orthorhombic Y-Zn compound Y6Zn5 (Immm) by DFT-r2SCAN => volume 24 Å³/atom
orthorhombic Y-Rh-Au compound Y6Rh5Au (Cmmm) by DFT-r2SCAN => plasma frequency 4.68 eV, rms Fermi velocity 5.64 ×10⁵ m/s, resistivity times mean free path 14.2 ×10⁻¹⁶ Ω m², lowest plasma frequency 4.26 eV, highest plasma frequency 4.95 eV, resistivity times mean free path along best axis 13.1 ×10⁻¹⁶ Ω m²
monoclinic CsTcHCl6 (Cm) by r2SCAN+rVV10 => net moment 0.0 μB/atom
Ba2Pt4AuIn3 (P-4m2) by DFT-r2SCAN => nearest neighbours (Pt–In) 2.66 Å, nearest neighbours (Pt–Au) 2.77 Å, nearest neighbours (Ba–Pt) 3.57 Å
RbNaCa2I6 (R3) by r2SCAN+rVV10 => field gradient Vzz (Rb) 2.42 ×10²¹ V/m², field gradient's asymmetry (Rb) 0.00, quadrupole coupling size (Rb) 7.81 MHz, highest NQR line (Rb) 3.91 MHz, field gradient Vzz (Na) 0.108 ×10²¹ V/m², field gradient's asymmetry (Na) 0.00
trigonal cobalt nickel antimonide CoNi2Sb6 (P-31m) by DFT-r2SCAN => mean Bader charge (Co) -0.21 e, mean Bader charge (Ni) -0.36 e, mean Bader charge (Sb) 0.15 e
cubic strontium iridium fluoride SrIrF6 (Fm-3m) by DFT-r2SCAN => density 4.00 g/cm³
BaSr2SiO (P4/mmm) by r2SCAN+rVV10 => states at the Fermi level 0.014 per eV per atom
monoclinic YbZr(PO4)2 (C2) by DFT-HSE06 => calculated least direct gap 0.48 eV
tetragonal VSiO(PO4)2 (P4/ncc) by r2SCAN+U => bulk over shear modulus 0.74, longitudinal sound speed 5.72 km/s, transverse sound speed 3.97 km/s, mean sound speed 4.32 km/s, Debye temperature 562 K, minimum lattice thermal conductivity 1.5 W/(m K)
tetragonal CmFeAsO (P4/nmm) by DFT-r2SCAN => mean Bader basin volume (Cm) 18.1 Å³, mean Bader basin volume (Fe) 13.0 Å³, mean Bader basin volume (As) 24.8 Å³, mean Bader basin volume (O) 12.1 Å³
rhombohedral La-Rh-Ir-Au compound La6RhIr2Au (R3) by DFT-r2SCAN => unscreened plasma energy of free electrons 1.88 eV, lowest plasmon 10.99 eV, sunlight absorbed by an opaque piece 47 %, daylight through a 10 nm film 35 %, width of hyperbolic range 0.00 eV, mean interband ε2 from 800 to 2500 nm 36
monoclinic hafnium chromium phosphide HfCr5P3 (P2_1/m) by DFT-r2SCAN => energy of formation -0.6 eV/atom
orthorhombic Ta-V-Mo compound TaVMo14 (Cmmm) by DFT-r2SCAN => plasma frequency 7.46 eV, rms Fermi velocity 8.15 ×10⁵ m/s, resistivity times mean free path 7.63 ×10⁻¹⁶ Ω m², lowest plasma frequency 7.14 eV, highest plasma frequency 7.62 eV, resistivity times mean free path along best axis 7.34 ×10⁻¹⁶ Ω m²
tetragonal ferric vanadate (I-4) by r2SCAN+U shifted to the HSE06 gap => onset of direct absorption at 1 per μm 3.91 eV, calculated onset above band gap 0.00 eV, onset of direct absorption at 10 per μm 3.99 eV, direct absorption at 589 nm 0.00 per μm, efficiency of an ideal solar cell 0.5 μm thick by direct absorption 0.1 %
monoclinic lithium iron aluminum oxide Li2FeAlO4 (Pc) by r2SCAN+U => volume 11 Å³/atom